First-principles data

formula  functional  remark  result
dissociation of adsorbed SiH3I into SiH2I* and H* on Si-terminated t-WSi2(112) (tetragonal)  rev-vdW-DF2  this method missed its lab check; DFT didn't follow the whole path  activation barrier from the adsorbed reactant 0.27 eV; energy of the transition state relative to the gas-phase reactant -0.22 eV
the reaction cyclo[CCH(O)CHCHCH]* → CCHCHCHCHO* on Rh(211)  optB88-vdW//rev-vdW-DF2  the same calculation in rev-vdW-DF2 missed its lab check  activation barrier from the adsorbed reactant 0.84 eV